We ran r2SCAN meta-GGA on the (001) face of Ta₆Mo₅Fe (space group Immm) and found that its electron work function is 4.71 eV.
When the (11-22) surface of V5Si3N (space group P63/mcm) is calculated with r2SCAN meta-GGA, the electron work function is 4.38 eV.
We ran r2SCAN meta-GGA on the (041) surface of Hf2CuGe4 (space group Cmcm) and found that its electron work function is 4.85 eV.
We ran r2SCAN meta-GGA on the (102) face of Ta₄GeB (space group P4/nbm) and found that its electron work function is 4.17 eV.
When the (112) face of Th₂Tl (space group I4/mcm) is calculated with DFT (PBEsol), the electron work function is 3.55 eV.
We ran r2SCAN meta-GGA on the (001) face of Y₆Ir₅ (space group I4/mmm) and found that its electron work function is 3.75 eV.
We ran r2SCAN meta-GGA on the (001) face of BaMgNi₂ (space group Pmma) and found that its electron work function is 2.63 eV.
We ran DFT (PBEsol) on the (221) surface of Mo2IrB2 (space group Pnnm) and found that its electron work function is 5.01 eV.